DFT results

| crystal | symmetry | system | theory | remark | defect density threshold for 10% suppression of κph at T = 300 K [cm⁻³] | defect density threshold for 50% suppression of κph at T = 300 K [cm⁻³] |
|---|---|---|---|---|---|---|
| 4H-silicon carbide | P63mc | P_{i}, 4H phase, defects with charge +1, ignoring phonon scattering by free carriers, mean over crystal directions | r2SCAN + T-matrix and Boltzmann transport | this method missed its lab check on dopants that give free carriers; the defect's scattering is probably a little low | 2.5e+18 | 4.1e+19 |